{"compound": "gallium nitride", "system": "lithium incorporated on the gallium sublattice (Li_Ga), most favourable atomic arrangement for each defect charge", "method": "hybrid DFT (HSE06)", "remark": "not checked against measurements", "acceptor level (-/0) above Ev [eV]": 0.63, "pressure coefficient of ε(0/-1) − EV [meV/GPa]": -7, "pressure coefficient of the energy separation from the (0/-1) level up to the CBM [meV/GPa]": 45, "observed": "GaN (wurtzite, P63mc): defect level above the valence band = 0.75 eV (for Li, acceptor, Ga site)"}
{"compound": "Cu(111) (clean surface)", "system": "ordered monolayer of the alcohol C8H18O (R-OH → RO* + ½ H2, R = octyl), 4.55 molecules per square nanometre, with 1 in the computational cell", "method": "BEEF-vdW on rev-vdW-DF2 geometries", "remark": "this kind of calculation missed its lab check; such changes were mostly too negative", "Φ_coated − Φ_uncoated [eV]": -1.47}
{"compound": "hydroxylated α-Al2O3(0001) surface (15.3 bridging OH nm⁻²)", "system": "reaction O-H* + Zr(NMe2)4 → O-Zr(NMe2)3* + HNMe2 (first ligand exchange), in-plane supercell area 1.37 nm²", "method": "rev-vdW-DF2//r2SCAN+rVV10", "remark": "not checked against measurements; includes a rearrangement after desorption", "desorption energy of the volatile product [eV]": -0.25}
{"compound": "a-InGaZnO4 (cooling rate 270 K/ps)", "system": "Zn atom (bonded to 4 O; 3.04 Å from the defect) at interstitial H (charge -1; as H on metal; nearest metals In at 1.7 Å, Zn at 3.0 Å, Ga at 3.2 Å, Zn at 3.4 Å and Zn at 3.5 Å)", "method": "DFT (r2SCAN)", "remark": "such values missed their lab check; a learned potential made the glass; usually not the lowest form at this charge", "QCC C_Q for Zn-67 [MHz]": -19.8, "EFG asymmetry parameter η": 0.76}
{"compound": "Dy/Ta co-substituted rutile TiO2 (1 Dy and 1 Ta per 8 f.u., each replacing one Ti)", "system": "most stable of the configurations tested, unstressed, monoclinic Cm, axes as in ideal rutile with a ≤ b", "method": "DFT-PBEsol", "remark": "not checked against measurements", "lattice parameter along the a axis [Å]": 4.704, "length of lattice vector b [Å]": 4.704, "c-axis length [Å]": 3.027, "volume per formula unit [Å^3]": 33.47, "maximum deviation of the cell angles from 90° [°]": 2.1}
{"compound": "amorphous SiO2 with 4.1 OH per nm²", "system": "reaction O-H* + O-Sn(NMe2)3* → (O)2Sn(NMe2)2* + HNMe2 (later ligand exchange; following O-H* + Sn(NMe2)4 → O-Sn(NMe2)3* + HNMe2; the grafted Sn is bonded to one O of the surface), 1.45 nm² cell", "method": "HSE06-D3(BJ)//r2SCAN+rVV10", "remark": "not checked against measurements; one patch of a glass that a learned potential made", "ΔE_rxn (separated products) [eV]": 0.48, "energy of reaction to the adsorbed products (desorption not included) [eV]": -0.34, "desorption energy of the volatile product [eV]": 0.82}
{"compound": "Y-substituted wurtzite Al0.83Sc0.17N (8.33% cation-site substitution)", "system": "fully relaxed, single Al36Sc8Y4N48 SQS", "method": "r2SCAN+rVV10", "mean Bader charge on Al atoms [e]": 2.49, "mean Bader charge on Y atoms [e]": 1.96, "mean Bader charge on Sc atoms [e]": 1.88, "mean Bader charge on N atoms [e]": -2.35}
{"compound": "CH2C(a) → CH2(a) + C(a), Al3Sc(111), Al/Sc termination", "method": "RPBE//rev-vdW-DF2", "remark": "not checked against measurements; an adsorbed atom has sunk below the surface", "reaction energy for separately adsorbed reactants and products [eV]": -0.26}
{"compound": "the reaction O2* → 2 O* on Mo/Si-terminated tetragonal MoSi2(110)", "method": "harmonic transition-state theory on optB88-vdW//rev-vdW-DF2", "remark": "the same calculation in rev-vdW-DF2 missed its lab check on barriers; it probably has a faster way to split; the saddle is mainly another motion than the bond's breaking", "decadic logarithm of the forward rate coefficient in s⁻¹ at 200 °C": 11.7, "decadic logarithm of the forward rate coefficient in s⁻¹ at 300 °C": 11.9, "decadic logarithm of the forward rate coefficient in s⁻¹ at 400 °C": 12.0, "log10 of the reverse rate constant in s⁻¹ at 300 °C, per site at unit coverages": -24.2, "log10 of the reactive sticking coefficient at 300 °C": 0.0}
{"compound": "hydroxylated (-111)-oriented monoclinic HfO2 surface with 2.3 × 10¹⁴ terminal and 2.3 × 10¹⁴ bridging OH per cm²", "system": "band of the O-C stretch of CH3 bonded to O (mixed with the rock of CH3 bonded to O; the higher in wavenumber of 2 such; one mode per cell) at the reacting site after the step O-H* + Hf(OMe)4 → O-Hf(OMe)3* + MeOH, 1.3 nm² per periodic cell", "method": "DFT-PBEsol", "remark": "such values missed their lab check in r2SCAN+rVV10; the product may have lower forms", "vibrational frequency in the harmonic approximation [cm-1]": 1202}
{"compound": "barium titanate", "space_group": "P4mm", "system": "tetragonal perovskite structure, in tension along [001], other stresses relaxed", "method": "DFT (r2SCAN)", "remark": "in r2SCAN the structure is unstable, or nearly so, even before it's strained; the structure may change to another form before the highest stress", "lateral strain normal to both the tensile axis and [100] at 42.5% elongation [%]": -7.1, "lateral strain normal to both the tensile axis and [100] at 45% elongation [%]": -7.3, "lateral strain normal to both the tensile axis and [100] at 47.5% elongation [%]": -7.4, "lateral strain normal to both the tensile axis and [100] at 50% elongation [%]": -7.5, "lateral strain normal to both the tensile axis and [100] at 52.5% elongation [%]": -7.3, "lateral strain normal to both the tensile axis and [100] at 53.6% elongation [%]": -7.2}
{"compound": "gas-phase dissociative electron attachment e⁻ + ZrCl3(acac) → ZrCl2(acac) + Cl⁻", "system": "acac: acetylacetonato", "method": "ωB97M-V//ωB97X-D3(BJ)", "remark": "not checked against measurements", "0 K thermochemical threshold energy [eV]": 0.73}
{"compound": "B in place of Al at the 180° domain wall on (10-10) in wurtzite AlN", "system": "the zigzag inversion boundary IDB*, charge 0, one defect per 185 Å² of wall", "method": "r2SCAN+rVV10", "min. B bond length (most stable DW site) [Å]": 1.65, "Bader partial charge of the boron atom at its most favorable site at the domain wall [e]": 2.19, "shortest boron bond in the energetically preferred domain [Å]": 1.66, "QTAIM (Bader) net charge of B in its favored domain [e]": 2.18}
{"compound": "titanium disilicide", "space_group": "Cmcm", "system": "random distribution of titanium vacancies, concentration 36% on the titanium sublattice, 12.1 per 100 sites overall, frozen ions, orientationally averaged", "method": "r2SCAN + Kubo-Greenwood on PBEsol geometries", "remark": "not checked against measurements; a cell changed shape, which a film might not allow", "residual (zero-temperature) resistivity [μΩ-cm]": 155, "concentration-normalised residual resistivity of the defects [μΩ cm per % of sites]": 13}
{"compound": "HfCp(NMe2)3 adsorbed on β-Si3N4(0001) with 6.0 NH2 and 6.0 NH per nm²", "system": "intact molecule, surface coverage 0.67 nm^-2", "method": "r2SCAN+rVV10", "remark": "not checked against measurements", "energy of adsorption, negative when adsorption is favorable [eV]": -0.80}
{"compound": "reaction Ta((CH3)3CN)(N(CH3)2)(NH2)* → Ta((CH3)3CN)(NH2)* + N(CH3)2* on N-terminated ε-TaN(10-11)", "method": "optB88-vdW//rev-vdW-DF2", "remark": "the same calculation in rev-vdW-DF2 missed its lab check", "barrier height from the adsorbed reactant to the transition state [eV]": 0.96}